DFT results

| Formula | Case | Theory | Remark | In 3d BE shift vs. mean In BE of the defect-free film [eV] |
|---|---|---|---|---|
| reduced-density amorphous InGaZnO₄ (ρ = 5.24 g cm⁻³) | In atom (neighbours O at 2.02, 2.04, 2.12 and 2.13 Å; nearest metal Ga at 3.17 Å; 2.48 Å from the defect) at an O vacancy (charge +2; the missing O was bonded to 1 In, 2 Ga and 1 Zn; nearest metals Ga at 1.9 Å, Ga at 2.0 Å, Zn at 2.1 Å, In at 2.5 Å and Zn at 3.7 Å) | LAK ΔSCF on r2SCAN geometries | not checked against measurements; a learned potential made the glass; includes a lasting rearrangement of the glass; without the cell's charged background, about 0.2 eV higher per unit of positive charge | 0.55 |